Computed values

- AlPS4 (space group P-42c): HSE theoretical band gap E_g 3.55 eV